Computed values

* wurtzite AlN (P63mc), Li on Al's site next to Sc on Al's site, charge +1, spin 3/2, about Cs symmetry, nucleus: N with 3 Al at 1.91 to 1.94 Å and 1 Li at 2.11 Å, with the most spin: HSE isotropic ¹⁴N hfcc 6.49 MHz, axial part b of the ¹⁴N hyperfine interaction (A∥ = a_iso + 2b) 11.2 MHz, ¹⁴N quadrupole coupling constant e²qQ/h 5.32 MHz, asymmetry of the EFG tensor 0.04, net spin within the atom's Voronoi cell 0.723 electrons, s contribution to the site's PAW-sphere spin magnetisation 0.016 electrons